Computed values

rhombohedral cadmium(II) chloride in R-3m, #166, shear strain of +1.5% between the [0001] and [1-100] directions
functional: MACE-MPA-0+D3(BJ) (machine-learned potential)
strain energy Es: 0.075 meV per atom
shear component of the stress tensor: 0.065 GPa

monoclinic Ga3Al2P4As in Cm, #8, +3% [001] uniaxial strain, lateral dimensions fixed
functional: DFT (LDA)
remark: doubtful
electron band mass: 0.36 m0

rhombohedral SrCaSTe in R3m, #160
functional: DFT-PBE
mean atomic volume: 30.1 A^3/atom

CaCu5-type YCu5 in P6/mmm
functional: DFT-PBEsol
electronic density of states near the Fermi level (within about 0.2 eV): 0.554 states/eV per atom